Task: estimate the SCAN result for MgGe2SnS5 [P3m1].
Answer: calculated smallest valence-to-conduction band gap at the same k-point 0.636 eV